Calculated properties

MgSi in Pnma
functional: r²SCAN
field gradient Vzz (Mg): -0.72 ×10²¹ V/m²
field gradient's asymmetry (Mg): 0.37
quadrupole coupling size (Mg): 3.45 MHz
highest NQR line (Mg): 1.01 MHz
field gradient Vzz (Si): -1.28 ×10²¹ V/m²
field gradient's asymmetry (Si): 0.74

F$_6$Ge$_2$Mn in No. 15
functional: r2SCAN+U
field gradient Vzz (Mn): -2.69 ×10²¹ V/m²
field gradient's asymmetry (Mn): 0.21
quadrupole coupling size (Mn): 21.5 MHz
highest NQR line (Mn): 6.38 MHz
field gradient Vzz (Ge): -19.6 ×10²¹ V/m²
field gradient's asymmetry (Ge): 0.56